Simulation summary

Formula, System, Functional, Remark, Result
clean 2×1-reconstructed Si(001) surface, "band of the Sn-H stretch of SnH3 bonded to Si (the lower in wavenumber of 2 such; one mode per cell) at the reacting site after the step SnH4(g) → SnH3* + H* (at the two atoms of one dimer (bare Si and bare Si)), in-plane cell area of 2.4 nm²", rev-vdW-DF2, not checked against measurements; the product may have lower forms, "infrared intensity (per cell, field normal to the surface) 0.0 km/mol"
β-phase Si3N4 (0001) surface with areal densities of 6.0 NH2/nm² and 6.0 NH/nm², "band of the scissor of NH2 bonded to Si (mixed with the antisymmetric deformation of CH3 bonded to N; one mode per cell) at the reacting site after the step N-H* + SiMe2(NMe2)2 → N-SiMe(NMe2)2* + CH4, in-plane cell area of 1.5 nm²", PBEsol, "not checked against measurements; the product may have lower forms; rough, from few k-points", "infrared intensity (per cell, summed over both in-plane directions) 16 km/mol"
a-SiO2 (4.1 OH/nm²), "band of the rock of CH3 bonded to Si (mixed with the antisymmetric Si-C stretch of CH3 bonded to Si; the 3rd highest in wavenumber of 3 such; 3 modes per cell) at the reacting site after the step O-H* + SiMe3(OEt) → O-SiMe3* + EtOH, in-plane cell area of 1.5 nm²", r2SCAN+rVV10, "not checked against measurements; one small patch, and a learned potential made the glass; the product may have lower forms", "infrared intensity (per cell, field normal to the surface) 0.3 km/mol"
"Ru(0001), with a full layer of H in fcc hollows", "band of the up-and-down vibration of H bonded to three Ru (16 modes per cell), in-plane cell area of 1.0 nm²", r2SCAN+rVV10, not checked against measurements, "infrared intensity (per cell, field normal to the surface) 2.0 km/mol"
"Ge(100)-(2×1), with one OH and one H on each dimer, and every OH on the same side of the row", "band of the bend of GeH bonded to three Ge (6 modes per cell) at the reacting site after the step O-H* + HfCl4 → O-HfCl3* + HCl, 1.3 nm² cell", PBEsol, "not checked against measurements; the product may have lower forms; rough, from few k-points", "infrared intensity (per cell, summed over both in-plane directions) 3000 km/mol"
(0001)-oriented α-Al2O3 with a hydroxylated surface (15.3 bridging OH sites/nm²), "band of the O-H stretch of weakly hydrogen-bonded OH bonded to two Al (the lower in wavenumber of 2 such; one mode per cell) at the reacting site after the step O-H* + MoOCl4 → O-MoOCl3* + HCl, in-plane cell area of 1.4 nm²", r2SCAN+rVV10, not checked against measurements; the product may have lower forms, "infrared intensity (per cell, field normal to the surface) 78 km/mol"
"zinc-blende ZnS(110), with one H2S for each top Zn, a third of them split into SH and H", "band of the torsion of SH bonded to Zn (mixed with the torsion of SH2 bonded to Zn; the lower in wavenumber of 2 such; one mode per cell), 1.2 nm² cell", rev-vdW-DF2, not checked against measurements, "infrared intensity (per cell, field normal to the surface) 0.0 km/mol"
amorphous InGaZnO4 with 6.9 OH per nm², "band of the bend of OH bonded to Ga (the lower in wavenumber of 2 such; one mode per cell), 1.2 nm² cell", PBEsol, "not checked against measurements; one small patch, and a learned potential made the glass; rough, from few k-points", "infrared intensity (per cell, summed over both in-plane directions) 82 km/mol"
hydroxylated (-111) surface of monoclinic HfO2 with 2.3 terminal OH/nm² and 2.3 bridging OH/nm², "band of the W-O stretch of O bonded to W (mixed with the bend of OH bonded to two Hf; one mode per cell) at the reacting site after the step O-H* + WF6 → O-WF5* + HF, in-plane cell area of 1.3 nm²", r2SCAN+rVV10, not checked against measurements; the product may have lower forms, "infrared intensity (per cell, field normal to the surface) 1.1 km/mol"
H:Si0.5Ge0.5(100)-2×1 with both atoms of every dimer singly H-terminated, "band of the Si-H stretch of SiH bonded to three Ge (one mode per cell) at the reacting site before the step Si-H* + HfCl4 → Si-HfCl3* + HCl, in-plane cell area of 1.2 nm²", PBEsol, "not checked against measurements; one random arrangement of the alloy; rough, from few k-points", "infrared intensity (per cell, summed over both in-plane directions) 18 km/mol"
AlN(10-10) surface with each top-layer Al capped by one NH2 and each top-layer N by one H, "band of the rock of NH2 bonded to Al (mixed with the Al-N stretch of NH2 bonded to Al; 4 modes per cell) at the reacting site before the step N-H* + Hf(NMe2)4 → N-Hf(NMe2)3* + HNMe2, in-plane cell area of 0.9 nm²", PBEsol, "not checked against measurements; less sure, as it couples to atoms that were held", "infrared intensity (per cell, field normal to the surface) 57 km/mol"
bare (110)-oriented Mo, "band of the skeletal bend at S bonded to C and three Mo (mixed with the Mo-S stretch of S bonded to C and three Mo; skeletal bend at Mo bonded to 10 Mo and S; one mode per cell) at the reacting site after the step EtSH → SEt* + H* (EtSH dissociates at a bond to H), in-plane cell area of 1.1 nm²", rev-vdW-DF2, not checked against measurements; the product may have lower forms, "infrared intensity (per cell, field normal to the surface) 0.0 km/mol"
"fluorinated rutile GeO2(110), with 5.6 terminal F and 5.6 bridging F per nm²", "band of the skeletal bend at Ge bonded to two F and four O (mixed with the symmetric Ge-F stretch of F bonded to two Ge; 3 modes per cell), in-plane cell area of 1.1 nm²", rev-vdW-DF2, not checked against measurements, "infrared intensity (per cell, field normal to the surface) 61 km/mol"
bare (111)-oriented Al, "band of the Al-Cl stretch of Cl bonded to Al (one mode per cell) at the reacting site after the step MoOCl4 → MoOCl3* + Cl*, in-plane cell area of 1.1 nm²", r2SCAN+rVV10, not checked against measurements; the product may have lower forms, "infrared intensity (per cell, field normal to the surface) 8.0 km/mol"
clean Si0.75Ge0.25(001)-2×1, "band of the rock of SiH2 bonded to two Si (mixed with the wag of H bonded to two Si; motion of the slab's own bonds; the higher in wavenumber of 2 such; one mode per cell) at the reacting site after the step Si2H6(g) → Si2H5* + H* (at the two atoms of one dimer (bare Si and bare Si)), in-plane cell area of 2.4 nm²", PBEsol, "not checked against measurements; the product may have lower forms; rough, from few k-points", "infrared intensity (per cell, summed over both in-plane directions) 40 km/mol"
clean GaN(10-10), "band of the Ga-O stretch of OH bonded to Ga (one mode per cell) at the reacting site after the step H2O(g) → OH* + H* (at two bonded surface atoms (bare Ga and bare N)), in-plane cell area of 1.3 nm²", r2SCAN+rVV10, not checked against measurements; the product may have lower forms, "infrared intensity (per cell, field normal to the surface) 29 km/mol"